First-principles data

single-layer α-In2Se3, in a form with sixfold metals and the middle anion moved along a lattice vector, on the polar form's lattice by r2SCAN+rVV10 (remark: not checked against measurements) -> E − E_polar 11.79 meV per 5-atom cell
Ga2Se3 monolayer in the α-In2Se3 structural family, in a form with sixfold metals and the middle anion moved towards a lower metal, on its own relaxed lattice by r2SCAN+rVV10 (remark: not checked against measurements) -> E − E_polar 0.64 meV per 5-atom cell